Computed values

Task: estimate the LAK on r²SCAN geometries result for an O atom (bonded to 3 In; 2.58 Å from the defect) at an O vacancy holding one H (charge -1; as H on metal; the missing O was bonded to 1 In, 1 Ga and 1 Zn; nearest metals Ga at 1.4 Å, In at 1.7 Å, Zn at 2.2 Å, Zn at 3.3 Å and In at 3.5 Å) in InGaZnO4 in the amorphous state (remark: such values missed their lab check; a learned potential made the glass; metals trap two of the electrons, and in HSE06 such forms are almost never as stable as charge +1).
Answer: C_Q(¹⁷O) 4.89 MHz